Computed values

Formula & Space group & Case & Method & Remark & Result \\
\hline
the gas-phase addition MoO2Cl2 + HBr → MoO(OH)BrCl2 & - & - & PW6B95-D3(BJ)//ωB97X-D3(BJ) & not checked against measurements & 298 K activation enthalpy for the singlet channel measured from the separated-reactant asymptote 54.2 kJ mol⁻¹ \\
a bilayer of HfSSe (S-Hf-Se from the bottom) on ZrS2 with its upper layer shifted 1/6 of the cell's long diagonal from AbC CbA stacking & - & sites lettered from the bottom, anions in capitals, strained to a common lattice, AbC AcB is at 1/3 & r²SCAN+rVV10 & not checked against measurements & stacking energy with respect to AbC AcB 38.09 meV per unit cell; vertical distance between the nearest atomic planes of adjacent layers 3.358 Å; electrostatic potential of the top vacuum region relative to the bottom one -14.7 mV \\
As on Ga's site with added H near the interface of Al2O3 on cation-terminated In0.5Ga0.5As(001) & - & 3.1 Å into the In0.5Ga0.5As from interface 1, the upper cation-terminated (001) face of In0.5Ga0.5As against Al2O3 & HISS & one site in one model; the passivant doesn't stay bonded at the defect; not checked against measurements & binding energy E$_{b}$ referenced to an isolated H atom, positive for a bound state, with the defect charge unchanged at +1 2.13 eV; binding energy relative to an isolated H atom (positive if bound) with the Fermi level at the valence band maximum of In$_{0.5}$Ga$_{0.5}$As 1.75 eV; binding energy relative to an isolated H atom with the Fermi level at midgap of In$_{0.5}$Ga$_{0.5}$As (positive = bound) 2.13 eV \\
a-In–Ga–Zn–O with cation ratio In:Ga:Zn = 5:1:6 & - & Zn atom (bonded to 5 O; to 4 O without the defect; 2.73 Å from the defect) at an O vacancy holding two H (charge +2; as one H on metal and a hydroxyl; the missing O was bonded to 1 In and 2 Zn; nearest metals Zn at 1.9 Å, Zn at 2.0 Å, In at 2.2 Å, Zn at 2.7 Å and Zn at 3.1 Å) & HSE06 on r²SCAN geometries & such values missed their lab check; a learned potential made the glass & electric quadrupole interaction constant C_Q(⁶⁷Zn) 15.8 MHz \\
w-AlN & - & Co-for-Al substitution, charge +1, spin 5/2, about C3v symmetry, nucleus: Al with 4 N at 1.88 to 1.92 Å, 3.13 Å from the atom with the most spin, mean of 6 alike & HSE06 & the isotropic part lacks core polarization & ²⁷Al isotropic hyperfine coupling constant 1.06 MHz; b(²⁷Al) = (A$_{∥}$ − A$_{iso}$)/2 0.81 MHz \\
bare CoSi2(111), ending in a Si-Co-Si trilayer & - & surface Co atom (bonded to 7 Si, and to I and Ti of the adsorbate; 0.4 Å below the adsorbate-free surface's top heavy atom; one of 2 alike) beside reacted TiI4 (split into I3Ti (on Co and Si) and I (on Co and Si)), coverage 0.91 per nm² & PBEsol ΔSCF on r²SCAN+rVV10 geometries & its lab check passed, but had no case like this; other products may be lower & Co 2p3/2 binding energy shift relative to the substrate peak -0.11 eV \\
α-Al2O3 & R-3c & C on Al's site next to a vacancy of Al, charge +2, spin 2, about C1 symmetry, nucleus: C with 3 O at 1.28 to 1.29 Å, part of the defect, 6.86 Å from the atom with the most spin & DD-PBE0 on HSE06 geometries & the ground state is unsure & ¹³C isotropic hyperfine parameter a$_{iso}$ 0.02 MHz; dipolar ¹³C hyperfine coupling constant T (A∥ = a$_{iso}$ + 2T) 0.24 MHz; net spin within the atom's Voronoi cell 0.000 electrons \\
Co substituting for Si at the coincidence interface of C54 TiSi2(001) with Ti-terminated TiN(111) & - & most stable site, one solute atom per 1.38 nm², matched at 7:19 surface cells, rotated by 4.2°, TiN strained by -3.1% and -3.6%, with a the shortest axis and c the longest & r2SCAN & an idealized interface, with no sites tried inside the TiN; the host has moments that may be an artifact; the interface was relaxed in a higher electronic state & shortest Co–Si interatomic distance involving the solute 2.23 Å; shortest Co–Ti interatomic distance involving the solute 2.52 Å; Hirshfeld-projected local moment on the Co impurity atom 0.00 μB; Voronoi volume V$_{V}$ of solute Co 12.4 Å³ \\
hydroxylated m-ZrO$_{2}$(001) [7.5 bridging OH nm⁻², 0.9 OH nm⁻² → F] & - & reaction OH(surface) + 1/2 F2(g) → F(surface) + 1/2 O2(g) + 1/2 H2(g), 1.07 nm² cell & r²SCAN+rVV10 & not checked against measurements & average reaction energy from zero to this coverage -0.82 eV \\
second intermediate in the aqueous cleavage of the Ti-O bond of Ti(OH)3-OSi(OH)3 (a cluster model of a silicate of Ti) by H2O2 (keeping its O-O bond) & - & 3 further explicit waters, etchant at 1 mol/L, a path on which the metal first binds the new group; at this point: with the bond whole and a new group other than water on the metal & ωB97M-V/SMD//B3LYP-D4 & - & Ti–O(leaving group) Wiberg bond index 0.78; IAO partial charge of the central Ti 1.49 e; q$_{IAO}$(leaving O) -0.93 e \\
the reaction TiO(CH3CH(CH3)O)3* → Ti(CH3CH(CH3)O)3* + O* on N/Ti-terminated TiN(100) & - & - & RPBE//rev-vdW-DF2 & this method puts whole depositions too far uphill & reaction energy with each species adsorbed separately 1.11 eV \\
amorphous oxide of In and Zn in the atomic ratio 1:3 & - & Zn atom (bonded to 4 O at 1.95 to 2.02 Å), defect-free, quenched sample 6 & r2SCAN & such values missed their lab check; a learned potential made the glass & electric quadrupole interaction constant C_Q(⁶⁷Zn) 15.1 MHz; quadrupole asymmetry parameter η 0.37 \\
ZrO$_{2}$ (polar orthorhombic Pca2₁) doped with Er on 6.25% of the cation sublattice and charge-balanced by vacancies on 1.56% of O sites & - & clamped to the polar phase's (001) plane at 0% biaxial strain, in its own lowest orientation, one quasi-random Zr30Er2O63 cell & LDA & not checked against measurements & energy referenced to the polar Pca21 film 0.0 meV per formula unit \\
clean (110) surface of tungsten & - & C atom (in C8H10O2Ru; bonded to 2 H, C and Ru; one of 2 alike) of the adsorbed product of the step Ru(dmbd)(CO)3 → Ru(dmbd)(CO)2* + CO* (dmbd = 2,3-dimethylbutadiene), coverage 0.88 per nm² & RPBE ΔSCF on r²SCAN+rVV10 geometries & not checked against measurements; the product may have lower forms; a charge-transfer final state, so the main line may lie higher & core-level C 1s binding-energy shift (relative to C bonded to 2 H, C and Ru in gaseous Ru(dmbd)(CO)3, after adding the adsorbate-free surface's work function) -1.32 eV \\
isolated slab with 5 metal-atom layers built from bulk ferroelectric Pca21 HfO$_{2}$ in the (111) orientation & - & polar axis c, 1×2 cell, with 1 × (O²⁻ added on the positive face and O²⁻ taken off on the negative face) per 90 Å² cell & r²SCAN+rVV10 & not checked against measurements; the k-mesh can miss a band edge & electron affinity E$_{vac}$ − E$_{C}$ on the side with positive bound polarization charge 2.86 eV \\
amorphous In$_{2}$O$_{3}$ & - & O atom (neighbours In at 2.06 Å (which has 4 O), In at 2.10 Å (5 O), In at 2.21 Å (6 O); 2.65 Å from the defect) at an O vacancy (charge +2; the missing O was bonded to 3 In; nearest metals In at 2.1 Å, In at 2.2 Å, In at 2.5 Å, In at 3.4 Å and In at 3.8 Å), 1 eV broadening, energy scale calibrated to ZnO's measured peak & LAK with a full core hole on r²SCAN geometries & not checked against measurements; a learned potential made the glass & X-ray absorption cross-section σ at O K-edge peak 1 of 2 0.92 Mb; O K-edge absorption cross section at the 2nd of 2 peaks 0.56 Mb \\
beta-Si$_{3}$N$_{4}$ & - & pair made of a Ge-for-Si substitution and a Ge-for-Si substitution, net spin 1 μB at charge -1 and 0 μB at charge -2, in a metastable form at charge -1 & HSE06 & it has rearranged away from the named sites; one charge is never the lowest (negative U); such energies were too low in their lab check & E$_{em}$^vert (e⁻ capture, initial q = -1) 1.04 eV; optical ionization energy (vertical) for electron detrapping from charge -2 3.75 eV; vertical emission energy for recombination of a valence band hole with the defect in charge state -2 2.01 eV; optical ionization energy (vertical) for hole detrapping from charge -1 4.72 eV \\
gaseous TeMe(NHtBu) & - & name: (tert-butylamido)(methyl)tellurium & ωB97M-V without VV10//ωB97X-D3(BJ) & not checked against measurements & isotropic static electronic polarizability 17.0 Å³ \\
α-quartz SiO2(0001) with 9.7 geminal silanols per nm² & - & Cl atom (bonded to Si; one of 2 alike) of intact adsorbed SiCl2, coverage 0.70 per nm² & r²SCAN ΔSCF on r²SCAN+rVV10 geometries & not checked against measurements & Cl 2p3/2 core-electron binding energy shift (ΔCEBE) relative to Cl bound to Si in an isolated SiCl$_{2}$ molecule -1.61 eV; Cl 2p3/2 CLS in the initial-state approximation, relative to Cl bonded to Si in isolated SiCl$_{2}$ molecules -0.75 eV; final-state contribution to the Cl 2p3/2 core-level shift relative to Cl bonded to Si in gas-phase SiCl$_{2}$ -0.86 eV \\
pristine (10-10)-oriented slab of wurtzite-phase ZnO & - & surface O atom (bonded to 4 Zn; 0.2 Å below the adsorbate-free surface's top heavy atom) beside the adsorbed product of the step Si2Cl6 → SiCl3* + SiCl3* (SiCl3 = trichlorosilyl), coverage 0.75 per nm² & r²SCAN on r²SCAN+rVV10 geometries & the product may have lower forms & Q$_{Bader}$ of O (ground state) -1.26 e; atoms-in-molecules (AIM) charge on O with the core vacancy present and its charge counted -0.80 e \\
gaseous NbCl5(NHMe2) & - & name: pentachloro(dimethylamine)niobium & ωB97M-V without VV10//ωB97X-D3(BJ) & - & electric dipole moment 4.48 D \\
a-In–Ga–Zn–O with cation ratio In:Ga:Zn = 1:2:1 & - & In atom (neighbours O at 2.09, 2.14, 2.14 and 2.14 Å; nearest metal Ga at 3.13 Å; 1.73 Å from the defect) with the most spin in its sphere at an O vacancy with one H 3.7 Å away (charge 0; as H on metal; the missing O was bonded to 1 In and 2 Ga; the metals nearest to the vacant site are In at 1.7 Å, Ga at 1.8 Å, In at 2.7 Å, Ga at 2.8 Å and Ga at 3.2 Å) & HSE06 on r²SCAN geometries & a learned potential made the glass; it may ionize in a larger cell; this form is never the stable one in HSE06 & integrated s spin density within the atom's PAW sphere 0.085 electrons; atomic p spin population (PAW sphere) 0.054 electrons; d-projected spin population within the atomic PAW sphere 0.010 electrons \\
Ag(111) + 3.5 Br/nm² (adsorbed on the bare surface) & - & reaction 1/2 Br2(g) → Br(surface), 0.86 nm² cell & RPBE//r²SCAN+rVV10 & r2SCAN+rVV10 missed its lab check & average reaction energy from zero to this coverage -1.17 eV; mean energy of reaction for raising the coverage from 1.2 per nm² to this value -1.21 eV \\
InP(110) + 0.7 O/nm² (adsorbed on the bare surface) & - & 1.47 nm² cell & HSE06//r²SCAN+rVV10 & r2SCAN+rVV10 missed its lab check on level shifts; this coverage is unstable against its neighbours, or a lower structure was missed & VBM of the upper half of the slab vs. vacuum -5.79 eV; LUMO energy of the top half of the slab with respect to the vacuum level -4.07 eV \\